DFT results

Q: What does r²SCAN ΔSCF on r²SCAN+rVV10 geometries give for an O atom (in O4Ru; bonded to Ru) of reacted RuO4 (split into O3Ru (on Ga and N) and O (on Ga)) on clean (10-10) surface of GaN (1.01 nm⁻² coverage) (remark: its lab check passed, but had no case like this; other products may be lower; less sure, as electrons probably drifted into a level that the hole pulls down)?
A: The binding energy E_b of the oxygen 1s level with respect to the vacuum level of the surface without adsorbates (calibrated to one measured line) is 535.35 eV.

Q: What does HSE06 ΔSCF on r²SCAN+rVV10 geometries give for an O atom (bonded to C, and to Ti of the surface) of intact adsorbed acetic acid on fluorinated anatase TiO2(101), with 5.2 terminal F and 5.2 bridging F per nm² (0.86 nm⁻² coverage) (remark: its lab check passed, but had no case like this)?
A: The binding energy E_b of the oxygen 1s level with respect to the vacuum level of the surface without adsorbates (calibrated to one measured line) is 539.17 eV and the O 1s binding energy shift relative to the substrate peak is 1.64 eV.

Q: What does PBEsol ΔSCF on r²SCAN+rVV10 geometries give for an O atom (in a molecule with no bond to the surface; bonded to B and C; accepting an H bond from O; one of 3 alike) of intact adsorbed B(OMe)3 on silanol-terminated SiO2 (α-cristobalite, (101) face) with 4.9 single ≡Si–OH sites per nm² (0.61 nm⁻² coverage) (remark: its lab check passed, but had no case like this)?
A: The binding energy E_b of the oxygen 1s level with respect to the vacuum level of the surface without adsorbates (calibrated to one measured line) is 539.14 eV and the O 1s binding energy shift relative to the substrate peak is 1.20 eV.

Task: estimate the PBEsol ΔSCF on r²SCAN+rVV10 geometries result for a surface O atom (bonded to H and 2 La, and to Zr of the adsorbate; 0.1 Å above the adsorbate-free surface's top heavy atom) beside the adsorbed product of the step O-H* + Zr(NMe2)4 → O-Zr(NMe2)3* + HNMe2 on hydroxylated hexagonal La2O3(0001), with 10.0 OH per nm² (coverage 0.83 per nm²) (remark: its lab check passed, but had no case like this; one of several forms of this termination; the surface is metastable, as it has a lower form; the product may have lower forms; a little less sure, as it converged slowly).
Answer: binding energy E_b of the oxygen 1s level with respect to the vacuum level of the surface without adsorbates (calibrated to one measured line) 534.74 eV

Q: What does r²SCAN ΔSCF on r²SCAN+rVV10 geometries give for a surface O atom (bonded to 3 Cu, and to B of the adsorbate; 0.1 Å below the adsorbate-free surface's top heavy atom) beside reacted B2H6 (rearranged) on clean (111) surface of Cu2O (0.81 nm⁻² coverage) (remark: its lab check passed, but had no case like this; another termination may be more stable; the surface is metastable, as it has a lower form; includes a rearrangement of the slab; other products may be lower)?
A: The binding energy E_b of the oxygen 1s level with respect to the vacuum level of the surface without adsorbates (calibrated to one measured line) is 536.89 eV, the O 1s binding energy shift relative to the substrate peak is 1.16 eV, the O 1s BE shift from the substrate line (initial-state part only) is 0.43 eV and the O 1s final-state shift vs. the substrate line is 0.73 eV.

Task: estimate the r²SCAN ΔSCF on r²SCAN+rVV10 geometries result for an O atom (in HOZn; bonded to H and Zn, and to Zn of the surface) of the adsorbed product of the step O-ZnMe* + H2O → O-Zn(OH)* + CH4 (earlier: ZnMe2 binds at O-H and loses Me as CH4) on hydroxylated wz-ZnO(0001) (5.6 μ-OH nm⁻²) (0.92 nm⁻² coverage) (remark: its lab check passed, but had no case like this; the slab has an unscreened polarization field; the slab's own field lowers the top's lines by roughly 0.2 eV against the substrate's; the product may have lower forms).
Answer: binding energy E_b of the oxygen 1s level with respect to the vacuum level of the surface without adsorbates (calibrated to one measured line) 534.71 eV, O 1s binding energy shift relative to the substrate peak 1.43 eV and O 1s BE shift from the substrate line (initial-state part only) 0.34 eV

Task: estimate the PBEsol ΔSCF on r²SCAN+rVV10 geometries result for a surface O atom (bonded to 2 Al, and to Al of the adsorbate; 0.3 Å below the adsorbate-free surface's top heavy atom) beside intact adsorbed AlCl3 on bare a-Al2O3 (0.90 nm⁻² coverage) (remark: its lab check passed, but had no case like this; one small patch, and a learned potential made the glass; partly dissociated, with a bond stretched by over 18%; a bond of the surface opens).
Answer: binding energy E_b of the oxygen 1s level with respect to the vacuum level of the surface without adsorbates (calibrated to one measured line) 537.45 eV and O 1s binding energy shift relative to the substrate peak 0.56 eV

Q: What does PBEsol ΔSCF on r²SCAN+rVV10 geometries give for an O atom (bonded to C, and to 2 Hf of the surface; accepting an H bond from O) of intact adsorbed CO2 on hydroxylated m-HfO2(001) slab with 7.6 bridge-bonded OH per nm² of surface (0.95 nm⁻² coverage) (remark: its lab check passed, but had no case like this; a bond of the surface opens)?
A: The binding energy E_b of the oxygen 1s level with respect to the vacuum level of the surface without adsorbates (calibrated to one measured line) is 536.86 eV and the O 1s binding energy shift relative to the substrate peak is 1.46 eV.

Task: estimate the HSE06 ΔSCF on r²SCAN+rVV10 geometries result for a surface O atom (bonded to 2 Ga, and to Zr of the adsorbate; 1.6 Å below the adsorbate-free surface's top heavy atom) beside the adsorbed product of the step O-H* + ZrCp(NMe2)3 → O-Zr(C5H5)(NMe2)2* + HNMe2 on hydroxylated β-Ga2O3(010) (5.8 terminal OH/nm², 5.8 bridging OH/nm²) (0.73 nm⁻² coverage) (remark: its lab check passed, but had no case like this; the product may have lower forms).
Answer: binding energy E_b of the oxygen 1s level with respect to the vacuum level of the surface without adsorbates (calibrated to one measured line) 535.08 eV and O 1s binding energy shift relative to the substrate peak -0.68 eV

Task: estimate the HSE06 ΔSCF on r²SCAN+rVV10 geometries result for an O atom (in a molecule with no bond to the surface; bonded to C; accepting an H bond from N) of intact adsorbed tBuCOOH on (0001) face of beta-Si3N4 bearing 6.0 NH2 and 6.0 NH species per square nanometre (0.67 nm⁻² coverage) (remark: its lab check passed, but had no case like this).
Answer: binding energy E_b of the oxygen 1s level with respect to the vacuum level of the surface without adsorbates (calibrated to one measured line) 535.62 eV

Q: What does RPBE ΔSCF on r²SCAN+rVV10 geometries give for an O atom (in C6O5W; bonded to C, and to Ti of the surface; one of 2 alike) of reacted W(CO)6 (split into C6O5W (on Si and Ti) and O (on Si and Ti)) on clean (001)-oriented C54 TiSi2 surface (0.64 nm⁻² coverage) (remark: its lab check passed, but had no case like this; the thin slab distorts; the surface is metastable, as it has a lower form; other products may be lower)?
A: The O 1s core-level binding energy relative to E_F (calibrated against one experimental peak) is 532.94 eV.

Q: What does HSE06 ΔSCF on r²SCAN+rVV10 geometries give for a surface O atom (bonded to H and Al; accepting an H bond from N, donating an H bond to O; level with the adsorbate-free surface's top heavy atom) beside reacted NH3 (turned into NH4 (with H from the slab, with no bond to the surface)) on (3OH + H2O)/AlN(0001) with one adsorbate on each top-layer Al (1.00 nm⁻² coverage) (remark: its lab check passed, but had no case like this; the slab has an unscreened polarization field; the surface is metastable, as it has a lower form; the slab's own field lowers the top's lines by roughly 0.55 eV against the substrate's; other products may be lower)?
A: The binding energy E_b of the oxygen 1s level with respect to the vacuum level of the surface without adsorbates (calibrated to one measured line) is 536.00 eV.

Q: What does r²SCAN ΔSCF on r²SCAN+rVV10 geometries give for an O atom (in O3Ru; bonded to Ru, and to In of the surface) of reacted RuO4 (split into O3Ru (on In and P) and O (on In and P)) on clean (110) surface of InP (0.68 nm⁻² coverage) (remark: its lab check passed, but had no case like this; other products may be lower; less sure, as electrons probably drifted into a level that the hole pulls down)?
A: The binding energy E_b of the oxygen 1s level with respect to the vacuum level of the surface without adsorbates (calibrated to one measured line) is 535.07 eV.

Q: What does PBEsol ΔSCF on r²SCAN+rVV10 geometries give for an O atom (bonded to C; O-C 1.14 Å; one of 2 alike) of intact adsorbed Co2(CO)8 on clean Cu(111) surface (1.14 nm⁻² coverage) (remark: its lab check passed, but had no case like this; at best metastable, as a reacted form is lower; a charge-transfer final state, so the main line may lie higher)?
A: The O 1s core-level binding energy relative to E_F (calibrated against one experimental peak) is 533.36 eV.

Q: What does PBEsol ΔSCF on r²SCAN+rVV10 geometries give for an O atom (in C4H11O3P; bonded to H and P; donating an H bond to Cl; one of 2 alike) of reacted BuPO3H2 (bonded to the surface, from which Cl came loose) on Si(100)-(2×1) with the dangling bond of every dimer atom saturated by one Cl (0.42 nm⁻² coverage) (remark: its lab check passed, but had no case like this; other products may be lower)?
A: The binding energy E_b of the oxygen 1s level with respect to the vacuum level of the surface without adsorbates (calibrated to one measured line) is 538.87 eV.

Task: estimate the r²SCAN ΔSCF on r²SCAN+rVV10 geometries result for a surface O atom (bonded to H and 2 Zr, and to Hf of the adsorbate; level with the adsorbate-free surface's top heavy atom) beside the adsorbed product of the step O-H* + Hf(NMe2)4 → O-Hf(NMe2)3* + HNMe2 on hydroxylated m-ZrO2(001) slab with 7.5 bridge-bonded OH per nm² of surface (0.93 nm⁻² coverage) (remark: its lab check passed, but had no case like this; the product may have lower forms).
Answer: binding energy E_b of the oxygen 1s level with respect to the vacuum level of the surface without adsorbates (calibrated to one measured line) 536.92 eV, O 1s binding energy shift relative to the substrate peak 1.90 eV, O 1s BE shift from the substrate line (initial-state part only) 0.87 eV and O 1s final-state shift vs. the substrate line 1.03 eV